DFT results

r2SCAN run on Pd at the coincidence interface of Mo(001) with TiN(001), most stable site, one solute atom per 0.79 nm², matched at 8:9 surface cells, rotated by 45°, TiN strained by -0.7% and -0.7% (remark: an idealized interface, with no sites tried inside the TiN) finished: shortest Pd-Ti distance from the solute = 2.52 Å, shortest Pd-Mo distance from the solute = 2.69 Å, shortest Pd-N distance from the solute = 3.35 Å, Bader charge of the Pd solute = -1.09 e, Hirshfeld magnetic moment of the Pd solute = 0.00 μB, Voronoi volume of the Pd solute = 15.8 Å³